Task: estimate the the study of doping limits (r²SCAN, against HSE06's band edges) result for orthorhombic NbO(PO4) (niobium oxyphosphate) [P2_12_12_1].
Answer: p-type pinning energy relative to the VBM 1.49 eV

Q: What does the study of doping limits (r²SCAN+rVV10, against HSE06's band edges) give for monoclinic MgGaAlTe2Se2 [C2]?
A: The p-type pinning energy relative to the VBM is 0.77 eV, the n-type dopability limit below the conduction-band minimum (CBM) is 1.01 eV and the doping limit (lesser of n-type and p-type) is 0.77 eV.

Q: What does the study of doping limits (r²SCAN, against HSE06's band edges) give for half-Heusler ZrIrSb?
A: The p-type pinning energy relative to the VBM is -0.47 eV and the n-type dopability limit below the conduction-band minimum (CBM) is 0.09 eV.

Q: What does the study of doping limits (r²SCAN, against HSE06's band edges) give for CsAlSe2 [C2/c]?
A: The p-type pinning energy relative to the VBM is -0.42 eV and the n-type dopability limit below the conduction-band minimum (CBM) is 0.36 eV.

Task: estimate the the study of doping limits (r²SCAN+rVV10, against HSE06's band edges) result for Rb2As2P [Fmmm].
Answer: p-type pinning energy relative to the VBM -0.46 eV and n-type dopability limit below the conduction-band minimum (CBM) -0.47 eV

Q: What does the study of doping limits (r²SCAN, against HSE06's band edges) give for rhombohedral KErS2 [R-3m]?
A: The p-type pinning energy relative to the VBM is 0.03 eV and the n-type dopability limit below the conduction-band minimum (CBM) is -0.81 eV.

Task: estimate the the study of doping limits (r²SCAN+rVV10, against HSE06's band edges) result for CrVO4-type indium phosphate.
Answer: p-type pinning energy relative to the VBM 0.66 eV and n-type dopability limit below the conduction-band minimum (CBM) -0.56 eV

Q: What does the study of doping limits (r²SCAN, against HSE06's band edges) give for rhombohedral ordered Sc0.5Al0.5N [R-3m]?
A: The p-type pinning energy relative to the VBM is 0.07 eV and the n-type dopability limit below the conduction-band minimum (CBM) is -0.91 eV.

Q: What does the study of doping limits (r²SCAN+rVV10, against HSE06's band edges) give for monoclinic AsP3 [Pm]?
A: The p-type pinning energy relative to the VBM is -0.41 eV and the n-type dopability limit below the conduction-band minimum (CBM) is -1.37 eV.

Q: What does the study of doping limits (r²SCAN, against HSE06's band edges) give for tetragonal Ba2HfSe4 [P4_2/ncm]?
A: The p-type pinning energy relative to the VBM is 0.32 eV and the n-type dopability limit below the conduction-band minimum (CBM) is -1.14 eV.

Task: estimate the the study of doping limits (r²SCAN, against HSE06's band edges) result for trigonal Mg3Si2Te6 [P-31c].
Answer: p-type pinning energy relative to the VBM 0.45 eV, n-type dopability limit below the conduction-band minimum (CBM) 0.78 eV and doping limit (lesser of n-type and p-type) 0.45 eV

Q: What does the study of doping limits (r²SCAN, against HSE06's band edges) give for monoclinic La3Zn3SbAs2O3 [C2/m]?
A: The p-type pinning energy relative to the VBM is -0.77 eV and the n-type dopability limit below the conduction-band minimum (CBM) is 0.60 eV.

Q: What does the study of doping limits (r²SCAN, against HSE06's band edges) give for monoclinic Sn4B2O11 [P2]?
A: The p-type pinning energy relative to the VBM is 1.77 eV.

Q: What does the study of doping limits (r²SCAN, against HSE06's band edges) give for tetragonal SnGe2O6 [P4_2/mnm]?
A: The p-type pinning energy relative to the VBM is 0.65 eV and the n-type dopability limit below the conduction-band minimum (CBM) is -1.57 eV.

Q: What does the study of doping limits (r²SCAN+rVV10, against HSE06's band edges) give for ScInI6 [Pnnm]?
A: The p-type pinning energy relative to the VBM is 0.00 eV.

Q: What does the study of doping limits (r²SCAN, against HSE06's band edges) give for hexagonal CaSe (calcium selenide) [P6_3/mmc]?
A: The p-type pinning energy relative to the VBM is -0.59 eV, the n-type dopability limit below the conduction-band minimum (CBM) is -0.88 eV and the higher of the two doping limits, each measured into the gap from its band edge is -0.59 eV.

Task: estimate the the study of doping limits (r²SCAN, against HSE06's band edges) result for trigonal BaBiSbO6 [P312].
Answer: p-type pinning energy relative to the VBM 1.14 eV and n-type dopability limit below the conduction-band minimum (CBM) -0.69 eV

Task: estimate the the study of doping limits (r²SCAN, against HSE06's band edges) result for orthorhombic LiZn2GaO4 [Pmn2_1].
Answer: p-type pinning energy relative to the VBM 1.45 eV and n-type dopability limit below the conduction-band minimum (CBM) -0.31 eV

Task: estimate the the study of doping limits (r²SCAN+rVV10, against HSE06's band edges) result for monoclinic Ta2SiTe4 [P2_1/c].
Answer: p-type pinning energy relative to the VBM -1.43 eV and n-type dopability limit below the conduction-band minimum (CBM) -0.52 eV

Q: What does the study of doping limits (r²SCAN, against HSE06's band edges) give for Ba2O(O2) [P4/nmm]?
A: The p-type pinning energy relative to the VBM is -0.04 eV and the n-type dopability limit below the conduction-band minimum (CBM) is 1.55 eV.

Task: estimate the the study of doping limits (r²SCAN, against HSE06's band edges) result for tetragonal ordered In0.5Ga0.5Sb [I-42d].
Answer: p-type pinning energy relative to the VBM -0.76 eV and n-type dopability limit below the conduction-band minimum (CBM) -0.61 eV

Q: What does the study of doping limits (r²SCAN, against HSE06's band edges) give for tetragonal Ca2ZnN2 [I4/mmm]?
A: The p-type pinning energy relative to the VBM is 0.42 eV and the n-type dopability limit below the conduction-band minimum (CBM) is -0.85 eV.

Task: estimate the the study of doping limits (r²SCAN, against HSE06's band edges) result for hexagonal NaYO2 (sodium yttrium oxide) [P6_3/mmc].
Answer: p-type pinning energy relative to the VBM 1.07 eV and n-type dopability limit below the conduction-band minimum (CBM) 1.14 eV

Task: estimate the the study of doping limits (r²SCAN, against HSE06's band edges) result for trigonal In6Al29P36H3 [P3m1].
Answer: p-type pinning energy relative to the VBM 1.18 eV, n-type dopability limit below the conduction-band minimum (CBM) 0.77 eV and doping limit (lesser of n-type and p-type) 0.77 eV